Calculated properties

Crystal  Space group  System  Theory  Remark  Result
Hf₃TiN₄  #221  lattice fixed to that of Hf₃ZrN₄  PW91  -  DOS within ~0.2 eV of EF 0.409 states/eV per atom
RuNbN₂  #123  3 GPa  DFT-PBEsol  -  DOS within ~0.2 eV of EF 0.542 states/eV per atom; average vF 3.994 10⁵ m/s
Zn2Al3  C2/m  -1% biaxial strain in the (100) plane  DFT-PBE  -  DOS within ~0.2 eV of EF 0.354 states/eV per atom
AgIn  #187  (112̄0) in-plane biaxial strain of +2%, no out-of-plane cell relaxation  LDA (VWN)  -  DOS within ~0.2 eV of EF 0.302 states/eV per atom; average vF 11.14 10⁵ m/s
PbGeCS  #156  -  r2SCAN+rVV10  -  DOS within ~0.2 eV of EF 0.473 states/eV per atom; average vF 5.594 10⁵ m/s
HfTa₂NbC₄  #8  -  DFT (LDA)  -  DOS within ~0.2 eV of EF 0.308 states/eV per atom
Ni₂Cu₅  #12  (001) plane strained biaxially by -1%  PW91  -  DOS within ~0.2 eV of EF 0.585 states/eV per atom; strain energy Es 1.465 meV per atom; mean in-plane stress σ∥ (positive = tensile) -2.110 GPa
rhombohedral Sb  R-3m  -2.25% biaxial strain in the (10-10) plane  DFT-r2SCAN  doubtful: the k-mesh, or the interpolation on it, may be too coarse  DOS within ~0.2 eV of EF 0.101 states/eV per atom
PtNiGe  #194  -  DFT-PBE  -  DOS within ~0.2 eV of EF 0.657 states/eV per atom
MoN  #194  (0001) plane strained biaxially by -1.6%  DFT (LDA)  -  DOS within ~0.2 eV of EF 0.396 states/eV per atom
CoCuAl₃  #107  (001) plane strained biaxially by +1%  DFT-PBE  -  DOS within ~0.2 eV of EF 0.380 states/eV per atom; strain energy Es 1.168 meV per atom; mean in-plane stress σ∥ (positive = tensile) 1.345 GPa
Sr₂ZrRuO₆  #87  (100) plane strained biaxially by -2.4%  MS2  -  DOS within ~0.2 eV of EF 0.208 states/eV per atom; spin polarization around the Fermi energy -99.57 %; largest single-site spin moment (m_max) 1.424 Bohr magnetons
Cr2In  I4/mmm  -  DFT (LDA)  -  DOS within ~0.2 eV of EF 0.927 states/eV per atom; average vF 2.832 10⁵ m/s
InGaSb₂  #8  -  optB86b-vdW  -  DOS within ~0.2 eV of EF 0.403 states/eV per atom; average vF 8.946 10⁵ m/s
ScBN₂  #123  -  DFT-PBE  doubtful  DOS within ~0.2 eV of EF 0.171 states/eV per atom
Ga2SbCl  P-6m2  -  DFT (LDA)  -  DOS within ~0.2 eV of EF 0.242 states/eV per atom